First-principles data

β-Ga2O3 (C2/m), Br on O's site, charge +2, spin 1/2, on the O site with 3 Ga at a mean 1.91 Å, about C1 symmetry, nucleus: O with 3 Ga at 1.85 to 1.92 Å, 2.82 Å from the atom with the most spin by r2SCAN on HSE06 geometries (remark: this charge is never the stable one; in a test radical the isotropic part was over 25% off the all-electron value) -> isotropic ¹⁷O hyperfine coupling a -7.67 MHz, axial ¹⁷O hyperfine coupling b (A∥ = a + 2b) -6.39 MHz
monoclinic HfO<sub>2</sub> (No. 14), sulfur dopant on an oxygen site next to a tin dopant on a hafnium site, charge +1, spin 1/2, on the O site with 3 Hf at a mean 2.08 Å, about C1 symmetry, nucleus: O with 3 Hf at 2.08 to 2.14 Å, 2.97 Å from the atom with the most spin by r2SCAN on HSE06 geometries (remark: this charge is never the stable one; in a test radical the isotropic part was over 25% off the all-electron value) -> isotropic ¹⁷O hyperfine coupling a -8.48 MHz, axial ¹⁷O hyperfine coupling b (A∥ = a + 2b) -5.03 MHz
ordered Hf<sub>0.5</sub>Zr<sub>0.5</sub>O<sub>2</sub> (No. 7), titanium dopant on a hafnium site next to an yttrium dopant on a zirconium site, polar orthorhombic phase, Hf and Zr in alternate (001) planes, charge 0, spin 1/2, about C1 symmetry, nucleus: O with 2 Hf at 2.07 to 2.12 Å, 1 Zr at 2.21 Å and 1 Y at 3.02 Å, 2.78 Å from the atom with the most spin by r2SCAN on HSE06 geometries (remark: a lower, rearranged state exists; in a test radical the isotropic part was over 25% off the all-electron value) -> isotropic ¹⁷O hyperfine coupling a -6.99 MHz, axial ¹⁷O hyperfine coupling b (A∥ = a + 2b) -6.17 MHz
4H-SiC, sulfur dopant on a carbon site next to interstitial oxygen, 4H polytype, charge +1, spin 1/2, on the quasi-cubic site of C, about C1 symmetry, nucleus: O with 3 Si at 1.67 to 1.78 Å, part of the defect, 2.1 Å from the atom with the most spin by HSE06 hybrid DFT (remark: this charge is never the stable one) -> isotropic ¹⁷O hyperfine coupling a -88.8 MHz, axial ¹⁷O hyperfine coupling b (A∥ = a + 2b) -20.0 MHz, quadrupole coupling eQVzz/h of ¹⁷O 4.73 MHz, field-gradient asymmetry η 0.54, net spin on the atom (in its Voronoi cell) 0.118 electrons, net s spin on the atom (in its PAW sphere) 0.010 electrons
rocksalt MgO, boron dopant on a magnesium site next to a fluorine dopant on an oxygen site, charge -1, spin 1/2, about Cs symmetry, nucleus: O with 5 Mg at 1.95 to 2.06 Å, 2.56 Å from the atom with the most spin, mean of 2 alike by HSE06 hybrid DFT -> isotropic ¹⁷O hyperfine coupling a -19.7 MHz, axial ¹⁷O hyperfine coupling b (A∥ = a + 2b) -3.21 MHz, quadrupole coupling eQVzz/h of ¹⁷O 1.44 MHz, field-gradient asymmetry η 0.41, net spin on the atom (in its Voronoi cell) 0.025 electrons, net s spin on the atom (in its PAW sphere) 0.002 electrons
rutile GeO<sub>2</sub>, oxygen divacancy, charge +1, spin 1/2, about C2h symmetry, nucleus: O with 3 Ge at 1.87 to 1.88 Å, 4.36 Å from the atom with the most spin, mean of 4 alike by r2SCAN on HSE06 geometries (remark: in a test radical the isotropic part was over 25% off the all-electron value) -> isotropic ¹⁷O hyperfine coupling a -5.59 MHz, axial ¹⁷O hyperfine coupling b (A∥ = a + 2b) -0.79 MHz
HfSiO4 (I41/amd), Si on Hf's site next to Y on Hf's site, charge -2, spin 1/2, about C1 symmetry, nucleus: O with 1 Si at 1.59 Å and 1 Hf at 2.08 Å, 2.72 Å from the atom with the most spin by DD-PBE0 on HSE06 geometries -> isotropic ¹⁷O hyperfine coupling a -64.0 MHz, axial ¹⁷O hyperfine coupling b (A∥ = a + 2b) -5.29 MHz, quadrupole coupling eQVzz/h of ¹⁷O -2.66 MHz, net spin on the atom (in its Voronoi cell) 0.053 electrons
α-Al<sub>2</sub>O<sub>3</sub> (No. 167), gallium dopant on an aluminum site next to interstitial copper, charge +2, spin 1/2, about C1 symmetry, nucleus: O with 1 Cu at 1.90 Å, 3 Al at 1.90 to 2.09 Å and 1 Ga at 2.17 Å, 1.9 Å from the atom with the most spin by DD-PBE0 on HSE06 geometries -> isotropic ¹⁷O hyperfine coupling a -39.6 MHz, axial ¹⁷O hyperfine coupling b (A∥ = a + 2b) -15.7 MHz, quadrupole coupling eQVzz/h of ¹⁷O 2.53 MHz, net spin on the atom (in its Voronoi cell) 0.081 electrons
monoclinic ZrO<sub>2</sub>, yttrium dopant on a zirconium site, charge +1, spin 1, about C1 symmetry, nucleus: O with 3 Zr at 2.09 to 2.40 Å and 1 O at 2.26 Å, 2.68 Å from the atom with the most spin by PBEsol on HSE06 geometries (remark: a lower, rearranged state exists) -> isotropic ¹⁷O hyperfine coupling a -22.1 MHz, axial ¹⁷O hyperfine coupling b (A∥ = a + 2b) -27.4 MHz, quadrupole coupling eQVzz/h of ¹⁷O -5.61 MHz, net spin on the atom (in its Voronoi cell) 0.508 electrons
hexagonal La<sub>2</sub>O<sub>3</sub> (No. 164), germanium dopant on a lanthanum site, charge 0, spin 1/2, about C3v symmetry, nucleus: O with 1 Ge at 1.93 Å and 3 La at 2.51 to 2.56 Å, 1.93 Å from the atom with the most spin, mean of 3 alike by r2SCAN on HSE06 geometries (remark: this charge is never the stable one; in a test radical the isotropic part was over 25% off the all-electron value) -> isotropic ¹⁷O hyperfine coupling a -103 MHz, axial ¹⁷O hyperfine coupling b (A∥ = a + 2b) -20.0 MHz
bixbyite In2O3 (Ia-3), Zr on In's site next to interstitial O, charge 0, spin 1/2, on the In site with 6 O at a mean 2.19 Å, about C1 symmetry, nucleus: O with 3 In at 2.11 to 2.23 Å and 1 Zr at 2.18 Å, 2.49 Å from the atom with the most spin by r2SCAN on HSE06 geometries (remark: this charge is never the stable one; in a test radical the isotropic part was over 25% off the all-electron value) -> isotropic ¹⁷O hyperfine coupling a -8.34 MHz, axial ¹⁷O hyperfine coupling b (A∥ = a + 2b) -5.14 MHz
ZrSiO<sub>4</sub> (No. 141), nitrogen dopant on an oxygen site, charge +2, spin 1/2, about C1 symmetry, nucleus: O with 1 N at 1.40 Å, 1 Si at 1.78 Å and 2 Zr at 2.45 to 2.53 Å, 1.4 Å from the atom with the most spin by DD-PBE0 on HSE06 geometries (remark: a lower, rearranged state exists) -> isotropic ¹⁷O hyperfine coupling a -16.9 MHz, axial ¹⁷O hyperfine coupling b (A∥ = a + 2b) -15.2 MHz, quadrupole coupling eQVzz/h of ¹⁷O -12.8 MHz, net spin on the atom (in its Voronoi cell) 0.073 electrons
hexagonal GaN, manganese dopant on a gallium site next to an oxygen dopant on a nitrogen site, charge 0, spin 5/2, about Cs symmetry, nucleus: O with 3 Ga at 1.97 to 1.98 Å and 1 Mn at 2.16 Å, part of the defect, 2.16 Å from the atom with the most spin by PBEsol on HSE06 geometries -> isotropic ¹⁷O hyperfine coupling a -7.95 MHz, axial ¹⁷O hyperfine coupling b (A∥ = a + 2b) -0.92 MHz, quadrupole coupling eQVzz/h of ¹⁷O 2.72 MHz, net spin on the atom (in its Voronoi cell) 0.085 electrons
wurtzite ZnO (No. 186), tellurium dopant on an oxygen site, charge +1, spin 1/2, about C1 symmetry, nucleus: O with 4 Zn at 1.95 to 1.99 Å, 3.42 Å from the atom with the most spin by r2SCAN on HSE06 geometries (remark: in a test radical the isotropic part was over 25% off the all-electron value) -> isotropic ¹⁷O hyperfine coupling a -11.9 MHz, axial ¹⁷O hyperfine coupling b (A∥ = a + 2b) -6.38 MHz
alpha-quartz SiO<sub>2</sub>, germanium dopant on a silicon site next to a zirconium dopant on a silicon site, charge -1, spin 1/2, about C1 symmetry, nucleus: O with 1 Si at 1.59 Å and 1 Ge at 1.81 Å, 1.81 Å from the atom with the most spin by HSE06 hybrid DFT (remark: a lower, rearranged state exists) -> isotropic ¹⁷O hyperfine coupling a -50.8 MHz, axial ¹⁷O hyperfine coupling b (A∥ = a + 2b) -7.09 MHz, quadrupole coupling eQVzz/h of ¹⁷O -5.35 MHz, field-gradient asymmetry η 0.46, net spin on the atom (in its Voronoi cell) 0.045 electrons, net s spin on the atom (in its PAW sphere) 0.006 electrons
rutile TiO<sub>2</sub> (No. 136), nickel dopant on a titanium site, charge -1, spin 1/2, about C2h symmetry, nucleus: O with 2 Ti at 1.87 to 2.02 Å and 1 Ni at 1.91 Å, 1.91 Å from the atom with the most spin, mean of 4 alike by DD-PBE0 on HSE06 geometries -> isotropic ¹⁷O hyperfine coupling a -10.0 MHz, axial ¹⁷O hyperfine coupling b (A∥ = a + 2b) 1.93 MHz, quadrupole coupling eQVzz/h of ¹⁷O -5.41 MHz, net spin on the atom (in its Voronoi cell) -0.019 electrons
Si<sub>2</sub>N<sub>2</sub>O (No. 36), phosphorus dopant on a silicon site next to a phosphorus dopant on a silicon site, charge +1, spin 1/2, about C1 symmetry, nucleus: O with 1 P at 1.50 Å, 2.22 Å from the atom with the most spin by r2SCAN on HSE06 geometries (remark: this charge is never the stable one; in a test radical the isotropic part was over 25% off the all-electron value) -> isotropic ¹⁷O hyperfine coupling a -242 MHz, axial ¹⁷O hyperfine coupling b (A∥ = a + 2b) -24.7 MHz
cubic Y<sub>2</sub>O<sub>3</sub>, iron dopant on an yttrium site, charge +1, spin 2, on the Y site with 6 O at a mean 2.28 Å, about Ci symmetry, nucleus: O with 1 Fe at 1.94 Å and 3 Y at 2.39 to 2.42 Å, 1.94 Å from the atom with the most spin, mean of 2 alike by HSE06 hybrid DFT -> isotropic ¹⁷O hyperfine coupling a -4.55 MHz, axial ¹⁷O hyperfine coupling b (A∥ = a + 2b) 3.76 MHz, quadrupole coupling eQVzz/h of ¹⁷O -5.75 MHz, field-gradient asymmetry η 0.30, net spin on the atom (in its Voronoi cell) -0.002 electrons, net s spin on the atom (in its PAW sphere) 0.002 electrons